DFT results

1. tetragonal BaAg2Sn2(100) slab (I4/mmm), 4.8 Å slab: HSE06 N(E) within ~0.2 eV of E_F 0.749 states/eV per atom
2. Sr3Ga3Al2 (P21/m), neutral Ga vacancy (9-fold site), 32-atom cell: r2SCAN N(E) within ~0.4 eV of E_F 0.358 states/eV per atom